Calculated properties

* β-Si3N4(0001) with 6.0 NH2 and 6.0 NH per nm², reaction N-H* + TiF4 → N-TiF3* + HF (first ligand exchange), 1.50 nm² cell: r2SCAN+rVV10 zero-point correction to the activation barrier (from the adsorbed state) -0.12 eV, zero-point correction to the transition-state energy (relative to the separated reactants) -0.05 eV, zero-point correction to the adsorption energy before reaction 0.08 eV, zero-point correction to the reaction energy (from the separated reactants to the separated products) -0.10 eV
* low-cristobalite SiO$_{2}$(101) with 4.9 single silanol groups per square nanometre, reaction O-Fe(acac)2* + H2O → O-Fe(OH)(acac)* + Hacac (co-reactant's ligand exchange; following O-H* + Fe(acac)3 → O-Fe(acac)2* + Hacac; the grafted Fe is bonded to one O of the surface), in-plane supercell area 1.63 nm²: r2SCAN+rVV10 zero-point correction to the activation barrier (from the adsorbed state) -0.15 eV, zero-point correction to the transition-state energy (relative to the separated reactants) -0.02 eV, zero-point correction to the adsorption energy before reaction 0.13 eV, zero-point correction to the reaction energy (from the separated reactants to the separated products) 0.09 eV
* hydrogen-passivated germanium (001) surface with 2×1 periodicity, reaction H* + H* → H2(g) (recombinative desorption) at facing atoms of two dimer rows (Ge-H and Sn-H), in-plane supercell area 2.56 nm²: r2SCAN+rVV10 zero-point correction to the activation barrier -0.12 eV, zero-point correction to the reaction energy (to the separated products) -0.11 eV
* Ge(111) covered by 1 ML Br (one per top Ge atom), etch step (*Ge)3GeBr + HF(g) → (*Ge)3GeF + HBr(g) (HF replacing Br), 1.25 nm² slab cell: r2SCAN+rVV10 zero-point correction to the activation barrier (from the adsorbed state) -0.10 eV, zero-point correction to the transition-state energy (relative to the separated reactants) -0.07 eV, zero-point correction to the adsorption energy before reaction 0.03 eV, zero-point correction to the reaction energy (from the separated reactants to the separated products) -0.06 eV
* otherwise H-terminated Si(001)-(2×1), reaction Sb(CH3)3(g) → Sb(CH3)2* + CH3* (dissociative adsorption) at the two atoms of one dimer (bare Si and bare Si), A$_{cell}$ = 2.36 nm²: r2SCAN+rVV10 zero-point correction to the activation barrier (from the adsorbed state) -0.06 eV, zero-point correction to the transition-state energy (relative to the separated reactants) -0.03 eV, zero-point correction to the adsorption energy before reaction 0.04 eV, zero-point correction to the reaction energy (from the separated reactants to the product) 0.04 eV
* otherwise H-covered Si0.25Ge0.75(001)-2×1, reaction Cl* + H* → HCl(g) (recombinative desorption) at neighbouring atoms of two dimers in one row (Si-Cl and Si-H), 2.51 nm² cell: r2SCAN+rVV10 (remark: one random arrangement of the alloy) zero-point correction to the activation barrier -0.08 eV, zero-point correction to the reaction energy (to the separated products) -0.08 eV
* amorphous Si$_{2}$N$_{2}$O surface with 1.7 NH$_{2}$/nm², 3.4 OH/nm² and 3.4 NH/nm², etch step (*N)(*O)2Si(NH2) + H2O(g) → (*N)(*O)2Si(OH) + NH3(g) (H2O replacing NH2), at the Si atom initially bonded to two O (1.63, 1.64 Å) and two N (1.71, 1.72 Å), 1.71 Å bond cleaved, 1.18 nm² surface cell: r2SCAN+rVV10 (remark: one patch of a glass that a learned potential made; one site of one small amorphous model; the surface is metastable, as it has a lower form) zero-point correction to the activation barrier (from the adsorbed state) -0.09 eV, zero-point correction to the transition-state energy (relative to the separated reactants) 0.05 eV, zero-point correction to the adsorption energy before reaction 0.14 eV
* clean (110) facet of GaAs, etch step CHF3(g) → CHF2 (on 1 As) + F (on 1 Ga) (CHF3 breaking its C-F bond), A$_{cell}$ = 1.35 nm²: r2SCAN+rVV10 zero-point correction to the activation barrier (from the adsorbed state) -0.05 eV, zero-point correction to the transition-state energy (relative to the separated reactants) -0.04 eV, zero-point correction to the adsorption energy before reaction 0.01 eV, zero-point correction to the reaction energy (from the separated reactants to the product) -0.03 eV
* 2×1-reconstructed Si(001) surface with its top layer of Ge, otherwise clean, reaction AsH* → As* + H* (decomposition of an adsorbed fragment; the group's H moves to a surface Ge atom that is bonded to its site) bridging neighbouring atoms of two dimers in one row (Ge and Ge), A$_{cell}$ = 2.36 nm²: r2SCAN+rVV10 zero-point correction to the activation barrier -0.07 eV, zero-point correction to the reaction energy 0.01 eV
* hydroxylated α-Al2O3(0001), with 15.3 bridging OH per nm², reaction O-Zr(NMe2)3* + H2O → O-Zr(NMe2)2(OH)* + HNMe2 (co-reactant's ligand exchange; following O-H* + Zr(NMe2)4 → O-Zr(NMe2)3* + HNMe2; the grafted Zr is bonded to one O and two OH of the surface), 1.37 nm² cell: r2SCAN+rVV10 zero-point correction to the activation barrier (from an intermediate) -0.06 eV, zero-point correction to the transition-state energy (relative to the separated reactants) -0.01 eV, zero-point correction to the adsorption energy before reaction 0.09 eV, zero-point correction to the reaction energy (from the separated reactants to the separated products) 0.07 eV
* AlN(0001) surface with spectator H adatoms away from the reaction site, reaction GeH4(g) + NH2* → NH(GeH3)* + H2(g) (exchange with a surface group; the two bonds swap partners) at a surface Al atom, 0.75 ML H coverage, H on an adjacent Al, 1.00 nm² surface cell: r2SCAN+rVV10 (remark: the surface rearranged as it relaxed) zero-point correction to the activation barrier (from the adsorbed state) -0.10 eV, zero-point correction to the transition-state energy (relative to the separated reactants) -0.07 eV, zero-point correction to the adsorption energy before reaction 0.03 eV, zero-point correction to the reaction energy (from the separated reactants to the separated products) -0.17 eV
* CuCl(110), ligand transfer Cl* + HCOOH → HCOO* + HCl, which hands HCOO to a top Cu atom (originally bonded to 3 Cl), 1.60 nm² cell: r2SCAN+rVV10 (remark: the whole slab distorted, so it may not be the real surface) zero-point correction to the activation barrier (from the adsorbed state) -0.14 eV, zero-point correction to the transition-state energy (relative to the separated reactants) -0.10 eV, zero-point correction to the adsorption energy before reaction 0.04 eV, zero-point correction to the reaction energy (from the separated reactants to the separated products) -0.12 eV
* clean (10$\bar{1}$0) facet of wurtzite-phase ZnO, reaction N2H4 → NHNH2* + H* (dissociative adsorption), in-plane supercell area 1.34 nm²: r2SCAN+rVV10 zero-point correction to the activation barrier (from the adsorbed state) -0.14 eV, zero-point correction to the transition-state energy (relative to the separated reactants) -0.04 eV, zero-point correction to the adsorption energy before reaction 0.09 eV, zero-point correction to the reaction energy (from the separated reactants to the product) 0.06 eV
* unpassivated TiN(100) surface, reaction NH3 → NH2* + H* (dissociative adsorption), in-plane supercell area 1.16 nm²: r2SCAN+rVV10 (remark: its electronic state is in doubt) zero-point correction to the activation barrier (from the adsorbed state) -0.17 eV, zero-point correction to the transition-state energy (relative to the separated reactants) -0.07 eV, zero-point correction to the adsorption energy before reaction 0.09 eV, zero-point correction to the reaction energy (from the separated reactants to the product) 0.01 eV
* bare Ag(111), reaction AlMe3 → AlMe2* + Me* (dissociative adsorption), 1.15 nm² cell: r2SCAN+rVV10 zero-point correction to the activation barrier (from the adsorbed state) -0.01 eV, zero-point correction to the transition-state energy (relative to the separated reactants) 0.00 eV, zero-point correction to the adsorption energy before reaction 0.01 eV, zero-point correction to the reaction energy (from the separated reactants to the product) 0.00 eV
* fluorinated bixbyite In2O3(111), with 3.4 F per nm², ligand transfer F* + HBr → Br* + HF, which hands Br to a top In atom (originally bonded to 3 O and 3 F), 1.78 nm² cell: r2SCAN+rVV10 (remark: the reagent may bind far more strongly at the surface's O) zero-point correction to the activation barrier (from the adsorbed state) -0.01 eV, zero-point correction to the adsorption energy before reaction 0.03 eV